Calculated properties

K₂H₂Po in C2/c, no. 15 by r2SCAN+rVV10 → nearest neighbours (H–H) 0.75 Å, nearest neighbours (K–H) 3.38 Å, nearest neighbours (K–Po) 3.58 Å
Zn₉Pd₂Y in I4₁/amd, no. 141 by DFT-r2SCAN → nearest neighbours (Zn–Zn) 2.52 Å, nearest neighbours (Pd–Zn) 2.59 Å, nearest neighbours (Y–Zn) 3.24 Å
Mn₇Zr₆ in C2/m, no. 12 by DFT-r2SCAN → nearest neighbours (Mn–Mn) 2.59 Å, nearest neighbours (Zr–Zr) 2.83 Å
WLa₂C₃ in Cmce, no. 64 by DFT-r2SCAN → nearest neighbours (W–C) 1.93 Å, nearest neighbours (La–C) 2.63 Å
PdLa₇Br₁₂ in R3̄, no. 148 by r2SCAN+rVV10 → nearest neighbours (La–Pd) 2.89 Å, nearest neighbours (La–Br) 3.03 Å
FeMn₂S₄ in Imma, no. 74 by DFT-r2SCAN → nearest neighbours (Mn–S) 2.33 Å, nearest neighbours (Fe–S) 2.42 Å
ZnAu₃Mg₄ in P4/mmm, no. 123 by DFT-r2SCAN → nearest neighbours (Mg–Au) 2.79 Å, nearest neighbours (Mg–Zn) 2.84 Å
Cs3Sc2Br9 in P63/mmc by r2SCAN+rVV10 → nearest neighbours (Sc–Br) 2.54 Å, nearest neighbours (Cs–Br) 3.81 Å